Simulation summary

Compound	Case	Theory	Remark	Gibbs energy of the reactant complex relative to the separated reactants (25 °C) [kJ/mol]	Gibbs energy of the first transition state relative to the separated reactants (Si-O forms, 25 °C) [kJ/mol]	Gibbs energy of the intermediate relative to the separated reactants (adduct, 25 °C) [kJ/mol]	Gibbs energy of the second transition state relative to the separated reactants (Si-O breaks and H transfer, 25 °C) [kJ/mol]	Gibbs energy of the product complex relative to the separated reactants (25 °C) [kJ/mol]
Si–O bond cleavage by H3PO4 in the low-k organosilicate cluster model Si(CH3)(OH)2-OSiH3 in aqueous solution	4 additional explicit H₂O, etchant at 1 mol L⁻¹, associative reaction path	LC-ωPBE-D3(BJ)/SMD//B3LYP-D4	this method missed its lab check	21.6	74.8	68.6	74.9	21.9